Simulation summary

Compound  Symmetry  System  Method  Remark  Theoretical minimum direct energy gap [eV]  experiment
3R-WS2  -  -  HSE06@PBE  -  2.404  smallest direct gap = 2.06 eV (3R, 77 K, A exciton transition energy, exciton binding not added)
Ta3Nb3Br16 (tantalum niobium bromide)  #8  +1% (001) biaxial strain  HSE06  doubtful: the step to a band edge, which was taken from another method's bands, may not hold here  0.168  -
LaYGa2O6 (lanthanum yttrium gallium oxide)  #123  at p = 6 GPa  rSCAN  -  3.628  -
ferroelectric LiTaO3  -  +2.4% (0001) biaxial strain  PBEsol0  -  5.975  unstrained LiTaO3 (R3c): smallest direct gap = 4.9 eV (298 K)
Ga4TeSe2S  #156  -2.4% (0001) biaxial strain  HSE06@PBE  -  1.238  -
Pb2SbVO6  Amm2  -  r²SCAN  -  1.814  -
Lu2Si3O9  P63/mcm  -  HSE06@PBE  -  6.528  -
AgTaO3 (silver tantalum oxide)  #167  -  HSE03  -  3.157  -